Simulation summary

zincblende GeSi, Ir_Ge defect, ordered model, neutral, 1 unpaired electron, 1e20 defects/cm³ by PBEsol (partly with r2SCAN force constants) + T-matrix and Boltzmann transport (remark: the same calculation in r2SCAN missed its lab check; leaves out scattering by the defect's spin or reorientation; from a small supercell, whose images affect the defect strongly; the real, disordered material conducts heat much less well) → lattice thermal conductivity κ_L at 200 K 41.7 W/m·K, lattice thermal conductivity κ_L at 400 K 25.7 W/m·K, lattice thermal conductivity κ_L at 600 K 19.5 W/m·K
wurtzite AlN [P63mc], interstitial Ni, charge +1, 1 unpaired electron, no free-carrier scattering, 1e20 defects/cm³, averaged over directions by PBEsol (partly with r2SCAN force constants) + T-matrix and Boltzmann transport (remark: the same calculation in r2SCAN missed its lab check on dopants that give free carriers; the defect's scattering is probably a little low; leaves out scattering by the defect's spin or reorientation; sensitive to a small gap between the defect's levels) → lattice thermal conductivity κ_L at 200 K 134 W/m·K, lattice thermal conductivity κ_L at 400 K 85.9 W/m·K, lattice thermal conductivity κ_L at 600 K 64.4 W/m·K